Compound	Space group	System	Theory	Total spin moment per cell [Bohr magnetons]	Maximum site-projected spin moment [Bohr magnetons]
NiAl2O4	Fd-3m	Mg substituting for Al, 1 in 8	HSE06	9	1.864